Calculated properties

Task: estimate the PBEsol result for the step along [010] on the (100) surface of W (space group Im-3m) (unreconstructed, one layer high, from the vicinal (901) surface with terraces 14.2 Å wide, mean over the W atoms with 13 neighbours within 3.28 Å).
Answer: outward displacement from the bulk site (normal to the vicinal surface) 0.02 Å, mean change in its bond lengths from the bulk -0.7 % and centre of its occupied d states (relative to the Fermi level) -2.98 eV

Q: What does r2SCAN give for the (1 0 0) surface of ScN (space group Fm-3m, no. 225) (15.7 Å slab model cleaved across an interlayer gap of 2.25 Å, relaxed with (1×1) periodicity, each face ending in Sc and N, Sc atom 2.19 Å deeper than the atom nearest the vacuum)?
A: The outward displacement from the bulk site is 0.00 Å, the lateral displacement from the bulk site is 0.00 Å, the Bader charge is 1.86 e and the shortest Sc-N distance is 2.19 Å.